DFT results

InAl$_{2}$P$_{3}$ in Cm, No. 8, Sn incorporated on the In sublattice (SnIn), 1 in 6
functional: r2SCAN meta-GGA
remark: doubtful: it includes the strain energy of another functional's geometry
substitution energy: 1.5 eV